First-principles data

Q: What does rev-vdW-DF2//r²SCAN+rVV10 give for the reaction O-[C5H15N2Si]* + Hf(NMe2)4 → O-Hf(NMe2)3* + [C5H15N2Si]NMe2 (Hf(NMe2)4 = tetrakis(dimethylamido)hafnium) at a full inhibitor layer of tris(dimethylamino)(methyl)silane (bound by SiMe(NMe2)3 + H* → SiC5H15N2* + C2H7N; 1.4 per nm²) on amorphous SiO2 with 4.1 OH/nm² (1.45 nm² cell) (remark: not checked against measurements; one patch of a glass that a learned potential made; the slab has a lower form)?
A: The reaction energy (from the separated reactants to the adsorbed products) is 0.04 eV.